Simulation summary

When ordered Mg0.25Zn0.75O (P3m1) (-1% biaxial strain parallel to (0001)) is calculated with rigid-ion Morse (force field), the volume is 11.7 Å³/atom.